Simulation summary

amorphous InGaZnO4 (a-InGaZnO4), O atom (bonded to 1 In, 1 Ga and 1 Zn; 2.93 Å from the defect) at interstitial H (charge -1; as a hydroxyl; nearest metals In at 2.4 Å, Zn at 2.5 Å, Ga at 2.6 Å, Zn at 2.9 Å and In at 3.0 Å) by r2SCAN (remark: such values missed their lab check; a learned potential made the glass; the structure isn't a minimum in HSE06; it may ionize in a larger cell; metals trap two of the electrons, and in HSE06 such forms are almost never as stable as charge +1) → ¹⁷O C_Q 5.43 MHz, electric field gradient asymmetry parameter 0.41